PBEsol ΔSCF on r2SCAN+rVV10 geometries gives a surface Ni atom (bonded to 6 Al and 4 Ni, and to O of the adsorbate; 0.2 Å below the adsorbate-free surface's top heavy atom) beside reacted CO2 (split into O (on Al and Ni) and CO (on Ni)) on clean (110)-oriented NiAl surface (adsorption density 1.08 nm⁻²) (remark: its lab check passed, but had no case like this; other products may be lower) a core-level Ni 2p3/2 binding energy (from the Fermi level, calibrated to one measured line) of 852.48 eV and a core-level Ni 2p3/2 binding-energy shift (relative to the substrate's own line) of -0.39 eV.

RPBE ΔSCF on r2SCAN+rVV10 geometries gives a surface Ni atom (bonded to 4 Si, and to F of the adsorbate; 0.1 Å above the adsorbate-free surface's top heavy atom) beside intact adsorbed MoF6 on clean NiSi(010) surface (indexed in Pnma with b as the shortest axis) (adsorption density 0.89 nm⁻²) (remark: its lab check passed, but had no case like this; the thin slab distorts; the surface is metastable, as it has a lower form; partly dissociated, with a bond stretched by over 18%; its calibration, in a metal, may not carry over; at best metastable, as a reacted form is lower) a core-level Ni 2p3/2 binding energy (from the Fermi level, calibrated to one measured line) of 852.72 eV.